Simulation summary

formula; space group; functional; result
Mn₂O₁₄Si₄Zn₃; #15; r²SCAN+U; "depth of the opposite-spin VBM below the overall VBM 0.76 eV; opposite-spin conduction band edge above the CBM 0.96 eV"
O₄Pd₂Sr; #88; DFT (r2SCAN); "average partial charge on strontium by Bader partitioning 1.65 e; average partial charge on palladium by Bader partitioning 1.13 e; average partial charge on oxygen by Bader partitioning -0.98 e"
PdN4H12I8; P21/m; r²SCAN+rVV10; "n(I 5p) per atom summed over filled states 5.1; VBM-referenced center of mass of the occupied I 5p partial DOS -1.76 eV"
Ni₃Rh₄; #8; DFT (r2SCAN); "relative change in magnetic moment per unit volumetric strain, (dM/M)/(dV/V) 2.94; bulk modulus −V(∂P/∂V) 233 GPa"
CaGa₄Ni₂Rh; #166; DFT (r2SCAN); "unscreened Drude plasma frequency ħω_p 4.42 eV; smallest eigenvalue of the unscreened plasma frequency tensor 2.29 eV; lowest plasmon excitation energy 13.95 eV; −ε′/ε″ (633 nm) 0.33; solar absorptance of an opaque sample 43 %; daylight transmittance of a 10 nm film 35 %"
Li₂O₄Tc; #122; r²SCAN shifted to the HSE06 gap; "computed optical absorption onset relative to Eg 0.00 eV; direct absorption onset at α = 10 μm⁻¹ 5.06 eV; direct optical absorption coefficient α at λ = 589 nm 5.2 per μm; ideal solar cell efficiency for a 0.5 μm thick absorber with direct absorption only 20.7 %"
Au₄Cu₄Pt; #139; DFT (r2SCAN); "unscreened Drude plasma frequency ħω_p 6.34 eV; −ε′/ε″ (633 nm) 0.81; solar absorptance of an opaque sample 29 %; daylight transmittance of a 10 nm film 31 %; hyperbolic bandwidth 0.00 eV; average interband ε₂ between 800 and 2500 nm 36"
La2NiSi; Amm2; DFT (r2SCAN); "average Bader volume of La 25.3 Å3; average Bader volume of Ni 21.0 Å3; average Bader volume of Si 25.1 Å3"
BrIRb₂; #166; r²SCAN+rVV10; "energy above the ground-state hull 6 meV/atom; cohesive energy 2.99 eV atom⁻¹; mass per unit volume 3.55 g/cm³; ΔHf (incl. SOC) -1.833 eV atom⁻¹"
Ce2O2S; P-3m1; DFT (r2SCAN); "average partial charge on cerium by Bader partitioning 2.03 e; average partial charge on oxygen by Bader partitioning -1.36 e; average partial charge on sulfur by Bader partitioning -1.35 e"
Al₂AuCu₂PtSc₂; #115; DFT (r2SCAN); "average Bader volume of Sc 10.0 Å3; average Bader volume of Pt 27.6 Å3; average Bader volume of Cu 16.4 Å3; average Bader volume of Au 26.8 Å3; average Bader volume of Al 9.5 Å3"
ClIPu; #12; r²SCAN+rVV10; mean atomic volume 32.7 Å^3/atom
O₁₂Pa₃PbRb₄; #229; DFT (r2SCAN); "ε2^inter(3 eV) 0.93; ε2^inter(5 eV) 4.5"
NiRuTaZn; #216; DFT (r2SCAN); "reflectivity (450 nm) 51 %; reflectivity (550 nm) 51 %; reflectivity (633 nm) 54 %; reflectivity (650 nm) 53 %"
BaAgAu3; Cmcm; DFT (r2SCAN); "ε1 at 633 nm -4.1; absorptive part ε2 of the complex permittivity for 633 nm light 15"
C₂H₂F₅N₃S; #14; r²SCAN+rVV10; "n(S 3p) per atom summed over filled states 1.4; VBM-referenced center of mass of the occupied S 3p partial DOS -9.31 eV; n(F 2p) per atom summed over filled states 5.3; VBM-referenced center of mass of the occupied F 2p partial DOS -4.89 eV"